Calculated properties

PBE0-D3(BJ)//ωB97X-D3(BJ) gives the gas-phase electron-impact dissociative ionization e + MoOS2 → MoS2⁺ + O + 2e (remark: not checked against measurements) a thermochemical threshold energy at 0 K of 13.79 eV.